Calculations on the elementary step CH2* + * → CH* + H* on Mo(110) with optB88-vdW//rev-vdW-DF2 (remark: not checked against measurements) yield a reaction energy with each species adsorbed separately of -0.77 eV.